First-principles data

DLPNO-CCSD(T)/CBS//B3LYP-D4 plus ωB97M-V/SMD solvation predicts that OH⁻-induced Si–Si cleavage of SiH(SiH3)2-SiH3 in water (cluster model for Si) (1 additional explicit water molecule(s), etchant 1 mol/L, associative pathway) (remark: this method missed its lab check; with so few waters the barrier may be far off) has a Δ‡G at 25 °C (greatest increase from the reactants or any preceding local minimum) of 39.9 kJ/mol and a log10 k (Eyring, per bond, k in s⁻¹, 25 °C, 1 M etchant) of 5.8.
ωB97M-V//r²SCAN+rVV10 predicts that RuCp2 adsorbed on β-Si3N4(10-10) with 4.5 NH2 and 4.5 NH per nm² (coverage 0.76 per nm², intact) (remark: not checked against measurements) has an adsorption energy (negative if bound) of -1.00 eV.
r²SCAN+rVV10 gives graphite(0001) surface with ZrCl4 adsorbed (associative (non-dissociative) adsorption at 0.77 nm⁻²) an E_def(surface) of 0.00 eV, an adsorbate contribution to the deformation energy of 0.01 eV, an interaction energy between the distorted adsorbate and distorted surface of -0.50 eV, a non-local dispersion part of the adsorption energy of -0.37 eV, a change in zero-point energy upon adsorption of 0.01 eV and a top harmonic vibrational wavenumber of the adsorbate of 422 1/cm.
ωB97M-V/C-PCM//B3LYP-D4 gives the aqueous cleavage of the Sn-O bond of Sn(CH3)2(OH)-OSn(OH)2CH3 (a cluster model of a tin-oxo resist) by F⁻ (with 3 extra explicit water molecules and 1 M etchant, route where the new group first attaches to the metal) (remark: this method missed its lab check; includes the metal's uptake of water; the metal may hold too few waters; forms with a further bridge, which can be much lower, were left out) a Gibbs free energy of the reactant complex relative to the separated reactants at 25 °C of -7.3 kJ/mol, a Gibbs energy at 25 °C of transition state 1 (Sn–F formation with Sn–O scission) with respect to the infinitely separated reactants of 10.3 kJ/mol, a relative free energy of the pre-cleavage intermediate carrying a new non-aqua ligand on the metal (25 °C, sum of isolated reactants set to zero) of -27.9 kJ/mol and a relative free energy of the product complex (PC) at 25 °C, with the sum of the isolated reactants set to zero of -7.7 kJ/mol.
HISS predicts that hydrogen interstitial (H_i) in amorphous In-Ga oxide with In:Ga = 3:1 (Fermi level at the conduction band edge, relative to ½H2) (remark: a learned potential made the glass; the activation energy is too high, to judge by measurements) has a spread (σ) between samples of the lowest formation energy plus long-range migration barrier, charge +1 of 0.10 eV.
RPBE//rev-vdW-DF2 predicts that the decomposition of MoOCl4* to MoCl4* + O* over silicon-terminated tetragonal MoSi2(112) with preadsorbed molybdenum (19.4 atoms/nm²) (surface cell area 1.24 nm²) (remark: the barrier may be far too high, as the path may not begin at the reactant's lowest pose) has an energy of the activated complex relative to the reactant in the gas phase of -5.23 eV.
HSE06 on r²SCAN+rVV10 geometries predicts that La in place of Hf at the 180° domain wall on (010) in polar orthorhombic (Pca21) HfO2 (with the tetragonal pattern reversed and the polar layers in register, which is locally Pbca, at -2% biaxial strain across the polar axis, charge -1, defect at (0, 0, 0) of the non-polar parent's cell, one defect per 52 Å² of wall, wall moving with oxygen crossing the cation plane) (remark: not checked against measurements; uncorrected for its images' field, which can attract the wall) has an Eb (wall step through the defect, easier direction) of 0.853 eV, an energy barrier for the DW to step through the point defect, hard direction of motion of 0.949 eV, a maximum cumulative energy rise as the domain wall passes the defect, easier direction of 0.990 eV and an overall activation energy for the domain wall to cross the defect, harder direction of 1.054 eV.
HSE06 ΔSCF predicts that an O atom (bonded to 4 Hf at 2.09 to 2.51 Å; 1.9 Å into the amorphous HfO2 from the interface) in a stack of bilayer of a-HfO2 on top of a-In3GaZn2O8 (remark: atoms' shifts narrowly missed their lab check; one small model of the interface) has an O 1s BE shift (reference: mean peak position inside the amorphous HfO2 film) of 0.12 eV.
r2SCAN meta-GGA predicts that La-doped wurtzite Zn0.67Mg0.33O with La on 4.17% of cation sites and charge-compensating vacancies on 2.08% of cation sites (fully relaxed, one Zn29Mg16La2O48 SQS, uniform switching through the layered hexagonal (P6_3/mmc) structure) (remark: the same calculation in r2SCAN+rVV10 missed its lab check; real films switch at far lower fields) has an intrinsic coercive field from max. dE/dP along the path, forward switching of 10.6 MV/cm and a backward-switching intrinsic Ec, from the steepest gradient of the energy–polarization path of 10.6 MV/cm.
B3LYP-D4/C-PCM predicts that the intermediate in the aqueous cleavage of the Si-N bond of Si(CH3)3-NHSiH3 (a cluster model of SiCN) by OH⁻ with N(CH3)4⁺ (3 further explicit waters, etchant at 1 mol/L, its parts already together, associative path; at this point: adduct) has a Si-N bond distance (bond to the leaving group) of 1.925 Å, a Si–O distance to the incoming group of 2.039 Å and an angle θ between the newly formed bond and the bond to the leaving group (LG) of 176 °.
r2SCAN meta-GGA gives the polar Pca2₁ phase of Hf0.5Zr0.5O2 with 6.25 cat.% Al and 6.25 cat.% P (cell and ions relaxed to zero stress, single Hf14Zr14Al2P2O64 SQS cell) a tr(ε^S)/3 (static, relative) of 26.5, an εaa(0) at fixed strain, a being the long axis of 20.3, an ε22(0), electronic plus ionic, at fixed strain of 26.1 and a static dielectric constant parallel to the polarization axis c at constant strain of 32.9.
RPBE on rescaled r²SCAN geometries gives cleavage through a sheet of Bi on Mo sites in the (100) plane of Mo in Im-3m (2.52 Bi per nm² or 1 per 4 primitive cells of the plane, neutral cell, cut between atomic planes 1.58 Å apart) (remark: the same calculation in r2SCAN missed its lab check; may be of another magnetic state) a change in relaxed cleavage energy per bismuth atom (energy of segregation from the crystal to the cleaved surface, negative means embrittlement) of -4.35 eV and a relative shift of the relaxed separation work from the pure-crystal value of -29.0 %.
PBE0-D3(BJ)/SMD//B3LYP-D4 gives the aqueous cleavage of the Si-N bond of SiF3-NHCH3 (a cluster model of SiCN) by OH⁻ (3 further explicit waters, etchant at 1 mol/L, associative path) (remark: this method missed its lab check; ωB97M-V's Si-N barriers are far below those from measured etch rates) a Δ‡G at 25 °C (greatest increase from the reactants or any preceding local minimum) of 41.4 kJ/mol and a log10 k (Eyring, per bond, k in s⁻¹, 25 °C, 1 M etchant) of 5.5.
r²SCAN+rVV10 on rescaled rev-vdW-DF2 geometries gives Cl out-diffusion at the Si-terminated C54-TiSi2(111) surface (axes a < b < c, 1.5 Cl atoms/nm², from its most stable site 2.15 to 4.3 Å deep to that on the surface) (remark: not checked against measurements; the clean surface is partly reconstructed; metastable, as a structure with a displaced host atom lies over 1 eV lower; the saddle leads to a state with a displaced host atom; not the effective barrier, as the route passes a lower minimum that would trap the atom) an ETS − EIS without zero-point energy of 0.09 eV.
r2SCAN meta-GGA gives the point defect P_i in titanium mononitride in Fm-3m, cubic (P_N plus the kicked-out N atom, p_PH3 = p_H2 = 1 bar, competing compounds not considered) (remark: not checked against measurements; the small cell strains the interstitial, raising its energy) a base-10 logarithm of the solid solubility of phosphorus at 100 °C in atoms per matrix atom of -111.7, a base-10 logarithm of the solid solubility of phosphorus at 400 °C in atoms per matrix atom of -61.4 and a base-10 logarithm of the solid solubility of phosphorus at 800 °C in atoms per matrix atom of -38.0.
harmonic transition-state theory on r²SCAN+rVV10//rev-vdW-DF2 gives C–SiI bond scission in cyclo[CH(SiI)CHCHCHCH]* giving (Cp)* + SiI* on Ni/Si-terminated NiSi(010) (lattice axes b < a < c) (remark: the same calculation in rev-vdW-DF2 missed its lab check on barriers) a 200 °C forward rate constant, log10(k/s⁻¹) of 5.2, a 300 °C forward rate constant, log10(k/s⁻¹) of 6.7, a 400 °C forward rate constant, log10(k/s⁻¹) of 7.8 and a log10 of the reverse rate constant in s⁻¹ at 300 °C, per site at unit coverages of 4.3.
rev-vdW-DF2 gives the band of the bend of CH bonded to two C and Ru (mixed with the C-C stretch of CH bonded to two C and Ru; the 3rd highest in wavenumber of 5 such; 3 modes per cell) at the reacting site after the step Si-H* + Ru(EtCp)(dmpd) → Si-Ru(EtCp)* + Hdmpd (dmpd = 2,4-dimethylpentadienyl) on hydrogen-terminated silicon (100)-(2×1) with one hydrogen atom at each end of every dimer (cell area 1.2 nm²) (remark: the product may have lower forms) an intensity-weighted band center in the harmonic approximation of 1009 1/cm.
LC-ωPBE-D3(BJ)/SMD//B3LYP-D4 with no outer waters gives the aqueous equilibrium [SiO(OH)3]⁻ + C9H7NO ⇌ [Si(C9H6NO)(OH)4]⁻ (ligand, in any protonation state: 8-hydroxyquinolinate) (remark: not checked against measurements, and ωB97M-V/SMD's mean absolute error on binding constants is 9.3 log units) a decadic logarithm of Keq at 25 °C of -4.4.
r²SCAN+rVV10 predicts that the band of the twist of CH2 bonded to C and N (one mode per cell) at the reacting site after the step Ge-H* + Hf(NEtMe)4 → Ge-NEtMe* + HfH(NEtMe)3 on hydrogen-terminated germanium (100)-(2×1) with one hydrogen atom at each end of every dimer (cell area 1.3 nm²) (remark: not checked against measurements; the product may have lower forms) has a surface-normal component of the infrared intensity per cell of 0.1 km/mol.
r²SCAN+rVV10 predicts that HfO2 in the tetragonal P42/nmc phase with 3.12% calcium and 3.12% molybdenum substitution on the cation sublattice (cell and ions relaxed to zero stress, single Hf30CaMoO64 SQS cell) has a mean Born effective charge on Ca atoms of 2.52 e, a mean Born effective charge on Hf atoms of 5.27 e, a mean Born effective charge on Mo atoms of 5.66 e and a mean Born effective charge on O atoms of -2.60 e.
LC-ωPBE-D3(BJ)/SMD//B3LYP-D4 gives Ga-As bond breaking by OH⁻(aq) in GaAs modeled as a Ga(OH)2(H2O)-AsH2 cluster (no extra explicit H2O, [etchant] = 1 M, hydrolytic pathway) (remark: this method missed its lab check; includes the metal's uptake of water; the metal may hold too few waters; with so few waters the separated reactants lie too high, so the etchant seems too reactive) a Gibbs energy at 25 °C of transition state 1 (Ga–O formation with Ga–As scission) with respect to the infinitely separated reactants of 6.9 kJ/mol.
LAK on r²SCAN geometries predicts that an O atom (bonded to 2 In and 1 Zn; 3.42 Å from the defect) at interstitial H (charge -1; as a hydroxyl; nearest metals Zn at 2.6 Å, In at 2.9 Å, In at 2.9 Å, Ga at 3.0 Å and In at 3.1 Å) in amorphous In-Ga-Zn-O (In:Ga:Zn = 3:1:1) (remark: such values missed their lab check; a learned potential made the glass; it may ionize in a larger cell; metals trap two of the electrons, and in HSE06 such forms are almost never as stable as charge +1) has a ¹⁷O quadrupole coupling constant (C_Q) of 5.21 MHz.
HSE06 on r²SCAN+rVV10 geometries gives polar orthorhombic (Pca21) Hf0.5Zr0.5O2 with Y on 6.25% of the cation sites and W on 3.12% of the cation sites (stress-free, one quasi-random Zr15Hf14Y2WO64 cell, uniform polarization reversal through the tetragonal structure) (remark: not checked against measurements) an energy barrier for polarization reversal of 41.4 meV per formula unit.
rev-vdW-DF2 with HSE06 band edges predicts that interstitial Cl in Al4Sb3As in P-43m (an ordered alloy, with the pure elements as reservoirs) (remark: a lower state may be missing; not checked against measurements) has a defect formation energy with EF halfway between the VBM and CBM of 0.22 eV and an equilibrium charge state for a mid-gap Fermi level of -1 e.
r2SCAN meta-GGA predicts that the recoil ejection of F from the surface of monoclinic ZrO2 (-111) slab, initially bare and then modified by exchanging O for 2 F (0.8 per nm²) (outward normal impulse on the fluorine atom, bound to the surface via 2 zirconium neighbors and recessed 0.18 Å from the highest atom, 1.33 nm² simulation cell at 0 K) has a pre-kick mean F-Zr bond length to the surface of 2.17 Å, a pre-recoil Bader charge QB of the F that receives the kick of -0.78 e and an average Bader charge on the bonded Zr neighbours prior to recoil of 2.68 e.
DD-PBE0 on HSE06 geometries gives the Y_Hf–F_O complex in hafnon (hafnium orthosilicate) (charge +1, spin 1/2, about Cs symmetry, nucleus: Y with 7 O at 2.16 to 2.45 Å and 1 F at 2.30 Å, part of the defect, 2.45 Å from the atom with the most spin) a ∫(ρ↑ − ρ↓) dV over the atom's Voronoi cell of -0.005 electrons.
HSE06 hybrid DFT gives the Va_As–Ga_As complex in zinc-blende gallium(III) arsenide in F-43m, cubic (spin-polarized, total moment 1 μB at charge state -2 and 0 μB at charge state -3, not the lowest-energy structure but a metastable one at charge state -2) (remark: one charge is never the lowest (negative U); the same atoms are lower as another defect; such values missed their lab check) an E(q = -2, Req of q = -3) − E(q = -2, Req of q = -2) of 0.17 eV, a dimensionless Huang–Rhys coupling constant S for the defect relaxing in charge state -2 from its charge -3 geometry of 12, an effective phonon energy ħΩ in charge state -2, along the -2/-3 configuration coordinate of 13 meV, an E(q = -3, Req of q = -2) − E(q = -3, Req of q = -3) of 0.21 eV, a dimensionless Huang–Rhys coupling constant S for the defect relaxing in charge state -3 from its charge -2 geometry of 14 and an effective phonon energy ħΩ in charge state -3, along the -2/-3 configuration coordinate of 14 meV.
r²SCAN-D4//ωB97X-D3(BJ) predicts that the gas-phase dissociative electron attachment e⁻ + Cu(acac)(NH3) → Cu(NH3)⁻ (as loosely held pieces) + acac (acac: acetylacetonato) (remark: not checked against measurements) has a thermochemical threshold Eth(0 K) of 3.29 eV.
r2SCAN meta-GGA gives an O atom (bonded to 2 In and 1 Ga; 3.21 Å from the defect) at interstitial H (charge +1; as a hydroxyl; nearest metals Ga at 2.5 Å, Ga at 2.5 Å, Ga at 3.3 Å, Zn at 3.4 Å and Ga at 3.5 Å) in amorphous In-Ga-Zn oxide (In:Ga:Zn = 1:3:2) (remark: such values missed their lab check; a learned potential made the glass) a ¹⁷O quadrupole coupling constant (C_Q) of 5.67 MHz and a quadrupolar asymmetry parameter ηQ of 0.19.
harmonic transition-state theory on rev-vdW-DF2 gives SiH2Cl2* scission to SiHCl2* + H* on Si-terminated IrSi (011) (axis convention b < a < c) precovered by 19.1 Ir nm⁻² (surface cell area 1.57 nm²) (remark: this method missed its lab check on clean surfaces' barriers; an adsorbed state may be short-lived; the saddle is mainly another motion than the bond's breaking) a log10 of the reverse rate constant in s⁻¹ at 300 °C, per site at unit coverages of -5.9.
LAK on r²SCAN geometries gives an O atom (bonded to 2 In and 2 Zn; 2.99 Å from the defect) at an O vacancy with one H 2.5 Å away (charge -1; as H on metal; the missing O was bonded to 1 In and 3 Zn; the metals nearest to the vacant site are In at 1.6 Å, Zn at 1.8 Å, Zn at 1.8 Å, Zn at 2.1 Å and In at 3.4 Å) in a-InZnO (In:Zn = 1:2) (remark: such values missed their lab check; a learned potential made the glass; it may ionize in a larger cell; metals trap two of the electrons, and in HSE06 such forms are almost never as stable as charge +1) a ¹⁷O quadrupole coupling constant (C_Q) of -2.77 MHz.
LAK ΔSCF on r²SCAN geometries predicts that an In atom (neighbours O at 2.15, 2.17, 2.19, 2.40 and 2.59 Å; H at 1.71 Å; nearest metal Zn at 3.00 Å; 1.71 Å from the defect) at an O vacancy holding one H (charge -1; as H on metal; the missing O was bonded to 1 In and 2 Ga; nearest metals Ga at 1.7 Å, Ga at 1.8 Å, In at 2.4 Å, Zn at 2.8 Å and Zn at 3.2 Å) in amorphous InGaZnO4 (remark: not checked against measurements; a learned potential made the glass; metals trap two of the electrons, and in HSE06 such forms are almost never as stable as charge +1; without the cell's charged background, about 0.2 eV higher per unit of positive charge) has an In 3d chemical shift in binding energy, referenced to the average of all In sites in the defect-free film of -0.22 eV.